Computed values

Within r2SCAN+rVV10, adsorbed F2 on β-Si3N4(0001) with surface densities of 6.0 nm⁻² NH2 and 6.0 nm⁻² NH (coverage 0.67 per nm², reacted: split into NH2F (with NH2 from the surface, unbound) and F (on Si), 1 F-F bond opened) is found to have an adsorbate Bader charge (all original atoms) of -1.29 e and an adsorption-induced change in vacuum level, ΔE_vac of 0.63 eV.
Within r2SCAN+rVV10, XeF2 adsorbed on W(110), with half a layer of O in threefold hollows (2×1) (coverage 0.88 per nm², reacted: split into Xe (unbound) and 2 × F (on W), 2 Xe-F bonds opened) is found to have an adsorbate Bader charge (all original atoms) of -1.42 e and a ΔWF on adsorption of 0.01 eV.
F2 adsorbed on Si(100)-(2×1), with one OH and one H on each dimer, and every OH on the same side of the row (coverage 0.85 per nm², reacted: split into 2 × F (on Si), 1 F-F bond opened) was studied in r2SCAN+rVV10 (remark: some Bader basins are ill defined), where its adsorbate Bader charge (all original atoms) equals -1.76 e.
trisilylamine adsorbed on bare Pt(111) (coverage 0.94 per nm², reacted: split into Si3NH3 (on Pt) and 6 × H (on Pt), 6 Si-H bonds opened) was studied in r2SCAN+rVV10, where its adsorbate Bader charge (all original atoms) equals 3.46 e and its ΔWF on adsorption equals -0.99 eV.
GaCl3 adsorbed on bare Mo(110) (coverage 0.89 per nm², reacted: split into Ga (on Mo) and 3 × Cl (on Mo), 3 Ga-Cl bonds opened) was studied in r2SCAN+rVV10, where its adsorbate Bader charge (all original atoms) equals -2.03 e and its ΔWF on adsorption equals -0.20 eV.
Cl2 on unpassivated C54-TiSi2(001) (coverage 0.64 per nm², reacted: split into 2 × Cl (on Ti), 1 Cl-Cl bond opened) was studied in r2SCAN+rVV10 (remark: the thin slab distorts; the surface is metastable, as it has a lower form), where its adsorbate Bader charge (all original atoms) equals -1.27 e and its ΔWF on adsorption equals 0.63 eV.
Br2 adsorbate on the clean (111) surface of rhodium (coverage 1.01 per nm², reacted: split into 2 × Br (on Rh), 1 Br-Br bond opened) was studied in r2SCAN+rVV10, where its adsorbate Bader charge (all original atoms) equals -0.57 e and its ΔWF on adsorption equals -0.23 eV.
SnCl4 adsorbed on Ru(0001), with a quarter layer of O in hcp hollows (2×2) (coverage 0.99 per nm², reacted: split into SnCl3 (on O and Ru) and Cl (on Ru), 1 Sn-Cl bond opened) was studied in r2SCAN+rVV10, where its adsorbate Bader charge (all original atoms) equals -0.86 e and its ΔWF on adsorption equals -0.38 eV.
Within r2SCAN+rVV10, F2 adsorbed on germanium (100)-(2×1) terminated with one H per dimer atom (coverage 0.78 per nm², reacted: split into HF (with H from the surface, unbound) and F (on Ge), 1 F-F bond opened) is found to have an adsorbate Bader charge (all original atoms) of -1.53 e and an adsorption-induced change in vacuum level, ΔE_vac of 0.27 eV.
Within r2SCAN+rVV10, SiI4 adsorbate on the clean (0001) surface of cobalt (coverage 1.19 per nm², reacted: split into Si (on Co) and 4 × I (on Co), 4 I-Si bonds opened) is found to have an adsorbate Bader charge (all original atoms) of -0.93 e, a ΔWF on adsorption of -0.60 eV and an absolute Hirshfeld spin moment of the adsorbate of 0.01 μB.
Within r2SCAN+rVV10, GeH4 on clean RuAl(110) (coverage 1.00 per nm², reacted: split into GeH2 (on Ru) and 2 × H (on Ru), 2 Ge-H bonds opened) is found to have an adsorbate Bader charge (all original atoms) of -0.71 e and a ΔWF on adsorption of 0.13 eV.
Within r2SCAN+rVV10, GeI4 adsorbate on the clean (111) surface of copper (coverage 1.14 per nm², reacted: split into GeI (on Cu) and 3 × I (on Cu), 3 Ge-I bonds opened) is found to have an adsorbate Bader charge (all original atoms) of -0.93 e and a ΔWF on adsorption of -0.26 eV.
Within r2SCAN+rVV10, XeF2 adsorbate on the clean (111) surface of iridium (coverage 0.98 per nm², reacted: split into Xe (on Ir) and 2 × F (on Ir), 2 Xe-F bonds opened) is found to have an adsorbate Bader charge (all original atoms) of -1.05 e and a ΔWF on adsorption of 0.05 eV.
CF adsorbed on Si0.5Ge0.5(100)-(2×1), with one H on each dimer atom (coverage 0.82 per nm², reacted: CHF (with H from the surface, on Ge and Si)) was studied in r2SCAN+rVV10 (remark: one random arrangement of the alloy), where its adsorbate Bader charge (all original atoms) equals -1.12 e, its adsorption-induced change in vacuum level, ΔE_vac equals 0.13 eV and its absolute Hirshfeld spin moment of the adsorbate equals 0.05 μB.
Within r2SCAN+rVV10, MeSO3H adsorbed on bare RuO2(110) (coverage 0.85 per nm², reacted: split into CH3SO3 (on Ru) and H (on O), 1 O-H bond opened) (remark: the slab's magnetism is unchecked; the slab's magnetism is probably much exaggerated) is found to have an adsorbate Bader charge (all original atoms) of 0.02 e, a ΔWF on adsorption of -0.44 eV and an absolute Hirshfeld spin moment of the adsorbate of 0.08 μB.
AlMe3 adsorbed on fluorinated rutile GeO2(110), with 5.6 terminal F and 5.6 bridging F per nm² (coverage 0.93 per nm², reacted: split into AlCH3 (on F and O) and C2H6 (unbound), 2 Al-C bonds opened and 1 C-C bond formed) was studied in r2SCAN+rVV10 (remark: electrons probably enter the slab's conduction band, so it's sensitive to the cell and method), where its adsorbate Bader charge (all original atoms) equals 1.82 e and its adsorption-induced change in vacuum level, ΔE_vac equals -2.01 eV.
XeF2 adsorbate on the clean (0001) surface of titanium (coverage 0.84 per nm², reacted: split into Xe (unbound) and 2 × F (on Ti), 2 Xe-F bonds opened) was studied in r2SCAN+rVV10 (remark: the slab's magnetism is unchecked; the slab's magnetism is probably much exaggerated; some Bader basins are ill defined), where its adsorbate Bader charge (all original atoms) equals -1.64 e.
Within r2SCAN+rVV10, HBr adsorbed on GaN(0001), with NH2 on three in four of the top Ga atoms and NH3 on the rest (coverage 0.95 per nm², reacted: split into Br (unbound) and H (on N), 1 Br-H bond opened) (remark: the slab has an unscreened polarization field) is found to have an adsorbate Bader charge (all original atoms) of -0.30 e and an adsorption-induced change in vacuum level, ΔE_vac of 1.63 eV.
Within r2SCAN+rVV10, HCl/AlN(10-10)-(OH,H) with one OH on every top Al and one H on every top N (coverage 1.08 per nm², reacted: split into Cl (unbound) and H (on O), 1 Cl-H bond opened) (remark: the surface is metastable, as it has a lower form) is found to have an adsorbate Bader charge (all original atoms) of -0.12 e and an adsorption-induced change in vacuum level, ΔE_vac of 0.71 eV.
adsorption of HCl on fluorinated wurtzite ZnO(0001) carrying 5.6 bridging F per square nanometre (coverage 0.92 per nm², reacted: split into Cl (on Zn) and H (on O), 1 Cl-H bond opened) was studied in r2SCAN+rVV10 (remark: the slab has an unscreened polarization field), where its adsorbate Bader charge (all original atoms) equals -0.04 e and its adsorption-induced change in vacuum level, ΔE_vac equals 0.18 eV.
Within r2SCAN+rVV10, HF adsorbed on fluorinated monoclinic ZrO2(001), with 7.5 bridging F per nm² (coverage 0.93 per nm², reacted: split into F (on Zr) and H (on O), 1 F-H bond opened) is found to have an adsorbate Bader charge (all original atoms) of -0.08 e and an adsorption-induced change in vacuum level, ΔE_vac of 0.05 eV.